## monoclinic Ge<sub>2</sub>O<sub>5</sub>Pd<sub>3</sub> [C2/m]
DFT-r2SCAN results
crystal density: 8.14 g/cm³
energy above the lowest-energy combination of other phases: 52 meV/atom
D(E<sub>F</sub>): 0.37 per eV per atom

## monoclinic O<sub>5</sub>Pb<sub>2</sub>Ti [Pc]
r2SCAN+rVV10 results
average volume per atom: 13.2 Å3/atom